Computed values

crystal; space group; case; experiment; functional; remark; result
fluorite-type CoSi2 (111) surface; No. 225; 18.6 Å film; CoSi2 (Fm-3m): work function 4.4 eV; DFT (r2SCAN); -; work function 5.22 eV
2H-SnS2; No. 164; ultrathin sheet, 2 layers; -; SevenNet-0+D3(BJ) (machine-learned potential); -; cleavage energy 0.29 J/m2
Ga2AlPAs2; I-4m2; (100) surface, 7.9 Å film; -; PET-OMAD-S (machine-learned potential); -; surface energy 0.75 J/m2
GeSSe; -; neutral point defect S(Se) in a sheet, 36-atom cell, from the pure elements; -; SCAN; doubtful: it includes the strain energy of another functional's geometry; formation energy -0.31 eV
Sr3CdGe4Si; Cm; -; -; BLYP; doubtful: it includes the strain energy of another functional's geometry; formation energy -0.34 eV/atom
Ag2In5; C2/m; (100) surface, 5.0 Å film; -; DFT (r2SCAN); -; surface energy 0.51 J/m2
Sb; -; (0001) film, about 15 Å thick, with Ge for the outermost Sb; -; DFT (PBEsol); -; "mean distance to the nearest neighbour 2.848 Å; height between the outermost atoms 12.48 Å; distance from a replaced site to the nearest atom of the rest of the film 2.758 Å"
GeSb2Te4; R-3m; neutral Sb vacancy, 28-atom cell; -; DFT (r2SCAN); -; density of states within about 0.4 eV of the Fermi level 0.457 states/eV per atom
WVS4; P-6m2; Ga substituting for V, 1 in 4; -; PBE+D3(BJ); -; substitution energy 3.65 eV
GeBi2Te4; R-3m; sheet, 1 layer; bulk GeBi2Te4 (R-3m): band gap 0.18 eV; rev-vdW-DF2; -; computed smallest direct gap 1.095 eV
hexagonal BiTeI; No. 186; point defect Se(I), 1 in 8; -; PBE+D3; doubtful: the moment doesn't fit the electron count, so bands are partly filled on this k-mesh; "net spin moment of the cell 0.889 μB; largest spin moment on one atom 0.288 μB"
tetragonal CuNiFeCr (110) surface; No. 99; 5.2 Å film; -; PET-OMat-S (machine-learned potential); -; surface energy 2.15 J/m2
CuPt-ordered Ga2AsSb (11-20) surface; -; 8.3 Å film; -; DFT (PBE); doubtful: it includes the strain energy of another functional's geometry; surface energy 0.42 J/m2
orthorhombic In3P2As (010) surface; No. 44; 19.2 Å film; -; DFT (PBE); -; surface energy 0.59 J/m2
HfSSe; C2/m; sheet, 3 layers; -; HSE06@PBE; -; computed band gap 1.43 eV
monoclinic InB3P2Sb2; No. 6; -; -; DFT (PBE); -; volume 18.1 Å³/atom
trigonal AlInNSb; No. 156; -; -; DFT (r2SCAN); -; density of states within about 0.4 eV of the Fermi level 0.186 states/eV per atom
δ-TiH2; -; point defect F(H), 1 in 16; -; DFT (r2SCAN); -; substitution energy -2.38 eV
trigonal Zn5MgO6; No. 157; -; -; DFT (PBEsol); -; hole mass (harmonic mean over directions) 0.588 m_e
BiSb3Te6; Pm; sheet, 2 layers; -; DFT-LDA; -; electron affinity 4.58 eV
SnZrS4; P3m1; -; -; vdW-DF-C09; -; "computed widest gap near the Fermi level 0.703 eV; computed gap between filled and empty levels 0.703 eV"
M'-type TaYO4 (010) surface; -; 11.1 Å film; -; DFT (PBE); -; electron affinity 3.35 eV
hexagonal CuNi (11-20) surface; No. 187; 7.4 Å film; -; DFT (PBEsol); -; surface energy 2.36 J/m2
orthorhombic Nb2CN; No. 44; -; -; DFT (PBE); -; "lattice constant a 3.007 Å; lattice constant b 5.735 Å; lattice constant c 5.209 Å; density 7.831 g/cm³; mean distance to the nearest neighbour 2.233 Å; shortest distance between two atoms 2.230 Å"